Simulation summary

Crystal	Symmetry	System	experimental value	Method	Remark	Result
hexagonal Al3PdNiNd	P63/mmc	-1.5% biaxial strain in the (0001) plane	-	SevenNet-0 (machine-learned potential)	-	energy relative to the unstrained cell 4.557 meV/atom; mean in-plane stress, positive in tension -2.884 GPa
tetragonal MnCu7As4	P-42m	at 1 GPa	-	DFT (PBE)	-	lattice constant a 5.952 Å; lattice constant c 5.555 Å; density 6.745 g/cm³; mean distance to the nearest neighbour 2.379 Å; mean distance from the Cu site to its first shell of neighbours 2.712 Å
orthorhombic ZnCd3Te2Se2	Cmm2	+0.75% uniaxial strain along [010]	-	DFT-LDA	-	hole mass (harmonic mean over directions) 0.125 m_e; energy relative to the unstrained cell 0.227 meV/atom; uniaxial stress, positive in tension 0.386 GPa
CsPbBr3	I4/mcm	-	-	SCAN	-	calculated smallest direct gap 2.021 eV
MnSiCO	Cm	-	-	DFT (PBE)	-	shortest distance from O to its first shell of neighbours 1.766 Å; longest distance from O to its first shell of neighbours 1.766 Å
chalcopyrite InAgSe2	-	-	formation enthalpy = -241.8 kJ/mol	PBE+D3	-	formation energy -0.4 eV/atom
orthorhombic ZrPbO3	Pnma	-	-	r2SCAN meta-GGA	-	energy relative to the Pm-3m structure -44.80 meV/atom
rhombohedral ordered Mg0.5Zn0.5O	R3m	-1.6% biaxial strain in the (0001) plane	-	DFT (PBE)	without LO-TO splitting	highest zone-center phonon frequency 540 cm-1
trigonal AlGa2As3	P3m1	on the lattice of In2AlAs3	-	HSE03	-	calculated band gap 0.5 eV
rhombohedral Zn4SSeTe2	R3m	-	-	DFT (PBEsol)	-	volume 24 Å³/atom
trigonal AlSbNP	P3m1	-	-	r2SCAN+rVV10	-	density of states within about 0.2 eV of the Fermi level 0.137 states/eV per atom
BeAl2CSi	P3m1	at 3 GPa	-	PW91	-	density of states within about 0.2 eV of the Fermi level 0.114 states/eV per atom
trigonal Al4Te2SeS	P3m1	at 8 GPa	-	PBE+D3(BJ)	-	lattice constant a 3.697 Å; lattice constant c 15.27 Å; density 4.356 g/cm³; mean distance to the nearest neighbour 2.442 Å; shortest distance from Te to its first shell of neighbours 2.556 Å; longest distance from Te to its first shell of neighbours 2.557 Å
monoclinic Al2CuTi3	P2/m	-	-	MACE-MPA-0 (machine-learned potential)	-	volume 16 Å³/atom
orthorhombic NbTa2Si6	C222	-1% biaxial strain in the (001) plane	-	DFT (PBEsol)	-	longest distance from Nb to its first shell of neighbours 2.780 Å; strain normal to the (001) plane 0.358 %
4H-SiC	-	started as P63mc	formation enthalpy = -66.6 kJ/mol (4H)	r2SCAN meta-GGA	doubtful: it includes the strain energy of another functional's geometry	formation energy -0.4 eV/atom
NbW2CN2	P3m1	-	-	r2SCAN meta-GGA	-	formation energy -0.5 eV/atom
monoclinic Se5Te	C2	+3% biaxial strain in the (010) plane, other dimensions held	-	SevenNet-l3i5+D3(BJ) (machine-learned potential)	-	energy relative to the unstrained cell 9.619 meV/atom; mean in-plane stress, positive in tension 1.772 GPa
Zn4InGaO7	P63/mmc	+2.4% biaxial strain in the (0001) plane	-	DFT (PBE)	-	volume 13 Å³/atom
monoclinic AlGa5P4As2	Cm	-	-	DFT (PBEsol)	-	volume 21 Å³/atom
rutile TiO2	P42/mnm	-2.4% uniaxial strain along [001]	unstrained TiO2 (rutile, P42/mnm): band gap = 3.01 eV	r2SCANh	-	calculated band gap 3.1 eV
hexagonal Sn	P63/mmc	-	Sn (β-Sn, I41/amd): highest zone-centre phonon = 132.5 cm⁻¹ (Γ5 mode, neutron scattering)	GFN1-xTB (tight binding)	without LO-TO splitting	highest zone-center phonon frequency 221 cm-1
HfZrTiN3	P3m1	+2.25% biaxial strain in the (0001) plane, other dimensions held	-	AM05	-	density of states within about 0.2 eV of the Fermi level 0.357 states/eV per atom
rhombohedral Ti2ZrHf2N5	R-3m	-1.5% uniaxial strain along [0001]	-	MACE-MPA-0 (machine-learned potential)	-	energy relative to the unstrained cell 2.302 meV/atom; uniaxial stress, positive in tension -4.471 GPa
antifluorite Na2S	-	+1% biaxial strain in the (001) plane	-	PBE+D3(BJ)	-	energy relative to the unstrained cell 0.722 meV/atom; mean in-plane stress, positive in tension 0.632 GPa
monoclinic NbAlO4	-	+1.8% shear strain between [001] and [010]	-	DFT (PBEsol)	doubtful	hole mass (harmonic mean over directions) 2.881 m_e
rhombohedral Ga2InAlS6	R3	+5.4% shear strain between [0001] and [1-100]	-	PBE+D3(BJ)	-	calculated smallest direct gap 1.153 eV
Co4GeSi3	P21	-	-	AM05	doubtful: it includes the strain energy of another functional's geometry	formation energy -0.6 eV/atom
monoclinic Zr2SrPbO6	Cm	-	-	DFT (PBE)	-	formation energy -2.9 eV/atom
tetragonal ordered InP0.5As0.5	I-42d	-	-	DFT (PBE)	without LO-TO splitting	highest zone-center phonon frequency 302 cm-1
hexagonal AlInTi4N2	P-6m2	+1.2% biaxial strain in the (11-20) plane	-	DFT (PBEsol)	-	strain normal to the (11-20) plane -0.626 %
Ruddlesden-Popper Sr2SnO4	I4/mmm	-	-	DFT (PBEsol)	-	volume 15 Å³/atom